Q: What does DFT (PBE) give for a (11$\bar{2}$0)-oriented surface of EuAl$_2$Si$_2$ (europium aluminum silicide) (P$\bar{3}$m1) (4.2 Å thin film)?
A: The average nearest-neighbour interatomic distance is 2.588 Å, the slab thickness d between the centres of the outermost atoms is 2.438 Å and the smallest interatomic separation is 2.475 Å.

Task: estimate the DFT (PBEsol) result for a (110)-oriented surface of TiCo intermetallic (Pm$\bar{3}$m) (10.4 Å thin film).
Answer: average nearest-neighbour interatomic distance 2.467 Å, slab thickness d between the centres of the outermost atoms 8.392 Å and smallest interatomic separation 2.342 Å

Q: What does DFT (PBE) give for a free-standing 2D crystal of As$_4$SO$_2$Se$_3$?
A: The average nearest-neighbour interatomic distance is 2.226 Å, the thickness between the outermost atoms is 5.244 Å, the a is 3.534 Å, the cell parameter along the b axis is 9.273 Å, the mean nearest-neighbour (NN) separation for sulfur is 2.407 Å and the mean nearest-neighbour (NN) separation for oxygen is 1.862 Å.

Q: What does DFT (PBEsol) give for the (010) surface of Si2N2O (Cmc21) (8.3 Å film)?
A: The average nearest-neighbour interatomic distance is 1.648 Å, the slab thickness d between the centres of the outermost atoms is 6.962 Å and the smallest interatomic separation is 1.608 Å.

Task: estimate the DFT (PBEsol) result for the (100) surface of alpha-PbO2 (Pbcn) (10.1 Å film).
Answer: average nearest-neighbour interatomic distance 2.119 Å, slab thickness d between the centres of the outermost atoms 9.829 Å and smallest interatomic separation 2.078 Å

Task: estimate the DFT (PBE) result for the (001) surface of cubic TiS2 (Fd-3m) (9.8 Å film).
Answer: average nearest-neighbour interatomic distance 2.340 Å, slab thickness d between the centres of the outermost atoms 7.748 Å and smallest interatomic separation 2.290 Å

Task: estimate the DFT (PBEsol) result for the (11-20) surface of Mg5S4Se (R3m) (6.0 Å film).
Answer: average nearest-neighbour interatomic distance 2.400 Å, slab thickness d between the centres of the outermost atoms 4.535 Å and smallest interatomic separation 2.362 Å

Task: estimate the DFT (PBEsol) result for a (010)-oriented surface of VMo$_3$ intermetallic (Cmmm) (4.4 Å thin film).
Answer: average nearest-neighbour interatomic distance 2.520 Å, slab thickness d between the centres of the outermost atoms 2.130 Å and smallest interatomic separation 2.457 Å

Q: What does DFT (PBEsol) give for the (100) surface of AgCuS (Cmcm) (7.8 Å film)?
A: The average nearest-neighbour interatomic distance is 2.254 Å, the slab thickness d between the centres of the outermost atoms is 6.601 Å and the smallest interatomic separation is 2.138 Å.

Q: What does DFT (PBE) give for a (001)-oriented surface of WMo$_2$Si$_6$ (tungsten molybdenum silicide) (C222) (13.2 Å thin film)?
A: The average nearest-neighbour interatomic distance is 2.524 Å, the slab thickness d between the centres of the outermost atoms is 11.13 Å and the smallest interatomic separation is 2.445 Å.

Q: What does DFT (r2SCAN) give for a (001)-oriented surface of cassiterite (SnO$_2$) (6.4 Å thin film)?
A: The average nearest-neighbour interatomic distance is 1.984 Å, the slab thickness d between the centres of the outermost atoms is 5.076 Å and the smallest interatomic separation is 1.963 Å.

Task: estimate the DFT (r2SCAN) result for a (100)-oriented surface of WMoSi$_4$ (tungsten molybdenum silicide) (Cmmm) (9.0 Å thin film).
Answer: average nearest-neighbour interatomic distance 2.529 Å, slab thickness d between the centres of the outermost atoms 6.829 Å and smallest interatomic separation 2.505 Å